Computed values

| Compound | Space group | Theory | Result |
|---|---|---|---|
| CuV2Te4 | C2/m | HSE12 | electronic density of states near the Fermi level (within about 0.2 eV) 0.229 states/eV per atom; spin polarization around the Fermi energy 9.28 %; maximum spin magnetic moment on a single atom 2.105 μB |
| Zr2N | Pnnm | LAK | electronic density of states near the Fermi level (within about 0.2 eV) 0.424 states/eV per atom; total energy with respect to the P42/mnm structure -0.01 meV atom⁻¹ |